Calculated properties

Task: estimate the ωB97X-D3(BJ) result for the protolysis reaction ScCl3(g) + CH3C(O)OH(g) → Sc(CH3C(O)O)Cl2(g) + HCl(g).
Answer: Sc-Cl distance (reacting bond in the first reactant) 2.27 Å, Sc-Cl Mayer bond order (reacting bond in the first reactant) 1.09, Hirshfeld charge on the Sc in the first reactant 0.70 e, H-O distance (reacting bond in the second reactant) 0.97 Å and H-O Mayer bond order (reacting bond in the second reactant) 0.95